Relaxed structures from a DFT study of these cases:
- tetrakis(dimethylamido)hafnium adsorbed on a full inhibitor layer of 1-octanethiol (bound by OctSH → C8H17S* + ½ H2; 5.7 per nm²) on bare Ru(0001)
- the reaction Hf(NMe2)4 → C8H23HfN4* + H* (by C-H scission; Hf(NMe2)4 = tetrakis(dimethylamido)hafnium) at a full inhibitor layer of 1-octanethiol (bound by OctSH → C8H17S* + ½ H2; 5.7 per nm²) on bare Ru(0001)
- the reaction [C8H17S]* + Hf(NMe2)4 → NMe2* + [C8H17S]Hf(NMe2)3 (Hf(NMe2)4 = tetrakis(dimethylamido)hafnium) at a full inhibitor layer of 1-octanethiol (bound by OctSH → C8H17S* + ½ H2; 5.7 per nm²) on bare Ru(0001)
- the reaction Hf(NMe2)4 → Hf(NMe2)3* + NMe2* (Hf(NMe2)4 = tetrakis(dimethylamido)hafnium) at a full inhibitor layer of 1-octanethiol (bound by OctSH → C8H17S* + ½ H2; 5.7 per nm²) on bare Ru(0001)
- tetrakis(dimethylamido)hafnium adsorbed on a full inhibitor layer of 1-octanethiol (bound by OctSH → C8H17S* + ½ H2; 5.7 per nm²), less one molecule per cell, on bare Ru(0001)
- the reaction Hf(NMe2)4 → C8H23HfN4* + H* (by C-H scission; Hf(NMe2)4 = tetrakis(dimethylamido)hafnium) at a full inhibitor layer of 1-octanethiol (bound by OctSH → C8H17S* + ½ H2; 5.7 per nm²), less one molecule per cell, on bare Ru(0001)
- the reaction [C8H17S]* + Hf(NMe2)4 → NMe2* + [C8H17S]Hf(NMe2)3 (Hf(NMe2)4 = tetrakis(dimethylamido)hafnium) at a full inhibitor layer of 1-octanethiol (bound by OctSH → C8H17S* + ½ H2; 5.7 per nm²), less one molecule per cell, on bare Ru(0001)
- the reaction Hf(NMe2)4 → Hf(NMe2)3* + NMe2* (Hf(NMe2)4 = tetrakis(dimethylamido)hafnium) at a full inhibitor layer of 1-octanethiol (bound by OctSH → C8H17S* + ½ H2; 5.7 per nm²), less one molecule per cell, on bare Ru(0001)

They can include metastable forms and reference structures, such as a clean host or a free molecule. Learned potentials proposed many of the starting structures, and made any amorphous part.

A slab (C64H136Ru100S8), relaxed in r2SCAN+rVV10 with the first 50 atoms held:
308
Lattice="13.485 0 0 -6.7425 11.6784 0 0 0 32.5" pbc="T T F"
Ru 0 1.557 6
Ru 2.697 1.557 6
Ru 5.394 1.557 6
Ru 8.091 1.557 6
Ru 10.788 1.557 6
Ru -1.349 3.893 6
Ru 1.348 3.893 6
Ru 4.045 3.893 6
Ru 6.742 3.893 6
Ru 9.439 3.893 6
Ru -2.697 6.229 6
Ru 0 6.229 6
Ru 2.697 6.229 6
Ru 5.394 6.229 6
Ru 8.091 6.229 6
Ru -4.046 8.564 6
Ru -1.349 8.564 6
Ru 1.348 8.564 6
Ru 4.045 8.564 6
Ru 6.742 8.564 6
Ru -5.394 10.9 6
Ru -2.697 10.9 6
Ru 0 10.9 6
Ru 2.697 10.9 6
Ru 5.394 10.9 6
Ru 1.348 0.779 8.126
Ru 4.045 0.779 8.126
Ru 6.742 0.779 8.126
Ru 9.439 0.779 8.126
Ru 12.136 0.779 8.126
Ru 0 3.114 8.126
Ru 2.697 3.114 8.126
Ru 5.394 3.114 8.126
Ru 8.091 3.114 8.126
Ru 10.788 3.114 8.126
Ru -1.349 5.45 8.126
Ru 1.348 5.45 8.126
Ru 4.045 5.45 8.126
Ru 6.742 5.45 8.126
Ru 9.439 5.45 8.126
Ru -2.697 7.786 8.126
Ru 0 7.786 8.126
Ru 2.697 7.786 8.126
Ru 5.394 7.786 8.126
Ru 8.091 7.786 8.126
Ru -4.046 10.121 8.126
Ru -1.349 10.121 8.126
Ru 1.348 10.121 8.126
Ru 4.045 10.121 8.126
Ru 6.742 10.121 8.126
Ru 0.001 1.544 10.248
Ru 2.697 1.555 10.235
Ru 8.087 1.554 10.239
Ru -1.35 3.896 10.243
Ru 4.034 3.884 10.247
Ru 6.751 3.906 10.241
Ru 9.445 3.895 10.236
Ru -2.694 6.223 10.249
Ru 0 6.229 10.238
Ru 5.397 6.233 10.249
Ru 8.096 6.233 10.24
Ru -1.343 8.577 10.248
Ru 4.042 8.568 10.239
Ru 6.739 8.561 10.249
Ru -2.7 10.894 10.242
Ru 5.396 10.89 10.231
Ru 5.405 1.544 10.253
Ru 10.79 1.549 10.252
Ru 1.361 3.889 10.261
Ru 2.69 6.238 10.251
Ru -4.049 8.568 10.252
Ru 1.357 8.568 10.256
Ru -5.402 10.893 10.255
Ru -0.006 10.9 10.265
Ru 2.698 10.902 10.253
Ru 1.343 0.727 12.346
Ru 4.058 0.761 12.304
Ru 6.735 0.798 12.337
Ru 9.445 0.764 12.323
Ru 12.147 0.77 12.328
Ru -0.019 3.076 12.295
Ru 2.691 3.11 12.338
Ru 5.38 3.123 12.295
Ru 8.111 3.128 12.274
Ru 10.791 3.133 12.311
Ru -1.35 5.437 12.313
Ru 1.387 5.425 12.327
Ru 4.058 5.408 12.289
Ru 9.436 5.446 12.325
Ru 6.719 5.471 12.331
Ru -2.72 7.799 12.313
Ru 0.002 7.751 12.307
Ru 2.715 7.792 12.332
Ru 5.421 7.797 12.322
Ru 8.083 7.818 12.341
Ru -4.049 10.113 12.294
Ru 1.301 10.121 12.349
Ru 6.778 10.137 12.285
Ru 4.049 10.152 12.313
Ru -1.334 10.12 12.365
S 8.093 1.698 14.045
S -0.014 6.171 14.021
S 9.43 7.01 14.029
S 4.113 8.644 14.029
S 2.725 1.418 14.059
S -1.26 2.266 14.088
S 5.373 4.704 14.093
S -0.039 9.747 14.296
H 6.253 0.241 15.347
H 7.311 3.455 15.418
H 4.199 6.342 15.386
H 0.086 0.939 15.522
H 9.781 3.663 15.565
H 6.159 10.143 15.594
H -3.094 11.542 15.624
C -0.625 1.739 15.739
C 7.928 2.587 15.657
C 4.642 5.381 15.657
H -0.943 7.484 15.731
C -0.206 10.932 15.716
C 3.076 0.782 15.773
C -0.292 6.607 15.782
C 4.225 9.216 15.782
H 3.633 10.132 15.803
H 0.85 3.279 15.911
H 3.843 4.69 15.934
C -3.918 6.912 15.85
H 4.74 2.105 16.042
H -3.142 6.163 16.029
H 1.556 7.66 15.963
H -2.717 8.686 15.984
H 1.832 11.516 16.012
H 2.112 0.531 16.222
H -0.834 5.77 16.229
H 8.614 6.514 16.208
H 12.003 1.316 16.274
H 7.372 1.927 16.326
C 9.259 2.989 16.254
H 6.539 6.102 16.276
H 6.206 8.525 16.282
C 5.637 9.463 16.28
H -1.043 10.522 16.294
H 9.897 2.103 16.363
H 3.72 8.457 16.386
H -4.404 8.937 16.401
C -0.001 2.896 16.489
H -0.729 3.711 16.547
C 0.981 6.923 16.535
C -3.569 8.234 16.507
C 3.825 1.822 16.579
H 3.211 2.728 16.638
H 1.603 6.023 16.614
H 1.45 9.924 16.631
C 1.065 10.947 16.55
C 5.721 5.509 16.705
H 6.138 4.52 16.922
H 8.475 4.572 17.485
C 9.052 3.649 17.614
H 5.056 11.031 17.629
C 5.558 10.057 17.686
H -2.537 4.664 17.772
H 4.824 7.135 17.805
H 0.071 8.394 17.811
H -5.928 10.864 17.839
H 4.8 0.463 17.945
H 7.093 0.795 17.915
H 1.142 1.679 17.863
C 0.429 2.513 17.901
C 0.647 7.466 17.922
C 4.167 1.356 17.991
C 5.267 6.153 18.006
H -2.456 7.22 18.034
C -3.231 7.996 17.975
C 0.872 11.51 17.957
H 9.589 0.667 18.137
H 1.93 4.042 18.131
H 8.433 2.993 18.242
H -1.874 9.647 18.223
H 5.788 2.74 18.286
H 2.544 8.418 18.28
H 4.9 9.426 18.302
C 10.339 3.965 18.361
H -0.017 6.76 18.439
C 6.879 10.228 18.424
H 3.249 1.048 18.509
H -0.441 2.137 18.455
H 10.938 3.05 18.459
H 4.477 5.549 18.47
H 7.222 6.889 18.472
H -4.108 7.58 18.488
H 7.38 9.256 18.525
H 0.209 10.843 18.524
C 8.922 0.017 18.719
C 1.047 3.672 18.671
H 0.336 4.507 18.695
C -2.746 9.221 18.735
H -3.517 10.001 18.725
C 4.862 2.444 18.799
H 4.228 3.34 18.809
C 1.866 7.725 18.795
H 2.697 10.732 18.803
H 2.426 6.791 18.923
C 6.436 6.303 18.967
H 6.874 5.316 19.158
H 9.479 5.469 19.633
H 12.9 0.133 19.684
C 10.077 4.556 19.739
C 6.654 10.84 19.803
H 8.19 1.569 20.014
H -1.536 5.593 19.967
H 0.962 9.237 20.029
C 8.724 0.614 20.105
H 2.146 2.463 20.072
C 1.438 3.301 20.094
H 5.631 7.942 20.104
H -4.862 11.66 20.108
H 5.832 1.159 20.226
C 5.189 2.045 20.23
H -1.616 8.074 20.154
C 1.511 8.296 20.16
C -2.371 8.871 20.169
H 10.673 1.505 20.29
H 9.458 3.854 20.316
C 6.083 6.96 20.289
H 2.93 4.833 20.353
H 5.943 10.211 20.358
H 6.794 3.45 20.514
C -2.145 4.871 20.528
H 3.432 9.192 20.525
H -0.969 10.469 20.494
H 0.551 2.93 20.625
H -1.533 3.963 20.614
C -5.579 11.026 20.647
H 4.267 1.741 20.743
H 0.818 7.612 20.669
H 8.056 7.709 20.682
H -3.247 8.441 20.673
H 1.32 11.638 20.691
H 5.314 6.366 20.799
H -5.08 10.058 20.79
C 10.018 0.843 20.874
C 2.044 4.454 20.881
H 1.33 5.288 20.91
C 5.863 3.159 21.02
H 5.225 4.053 21.007
C 2.723 8.534 21.048
C -1.848 10.038 20.989
H -2.598 10.838 21.015
H 3.819 11.574 20.975
C 7.29 7.117 21.201
H 3.251 7.586 21.203
H 7.74 6.133 21.38
H 0.351 0.927 21.849
H -3.031 6.34 21.815
C -2.43 5.43 21.915
C -5.882 11.648 22.004
H 9.218 2.38 22.141
H -0.532 6.444 22.162
H 1.852 10.098 22.232
C 9.791 1.452 22.252
H 3.173 3.261 22.261
C 2.434 4.069 22.302
H 6.527 8.765 22.343
H 2.816 0.831 22.361
H 11.729 2.407 22.429
H -0.709 8.854 22.367
C 2.376 9.15 22.397
C -1.474 9.636 22.41
H 6.812 1.889 22.462
C 6.177 2.78 22.46
H 10.436 4.715 22.471
C 6.963 7.778 22.532
H 6.888 11.01 22.538
H 3.883 5.652 22.617
C -1.164 5.734 22.704
H 9.16 0.778 22.845
H 1.561 3.65 22.816
H 7.804 4.184 22.758
H 4.326 10.022 22.762
H -0.091 11.257 22.792
C 2.096 0.18 22.865
H -0.575 4.827 22.867
H -4.52 8.49 22.939
H 1.664 8.5 22.92
H -2.343 9.176 22.896
C 11.083 1.737 23.004
H 5.251 2.491 22.97
H 6.184 7.199 23.041
C 2.994 5.236 23.102
H -4.145 10.91 23.071
H 11.643 0.817 23.185
C 6.861 3.899 23.233
H 2.259 6.042 23.184
C -0.973 10.8 23.25
H 6.231 4.792 23.269
C 3.598 9.384 23.272
H -1.733 11.579 23.337
C 8.179 7.914 23.436
H 4.098 8.441 23.504
H -1.389 6.172 23.678
H 8.597 6.935 23.682
H 1.848 0.642 23.823
H 10.891 2.209 23.97
H 3.278 4.937 24.113
H 3.337 9.867 24.216
H 7.082 3.604 24.261
H -0.698 10.483 24.258
H 7.937 8.421 24.372
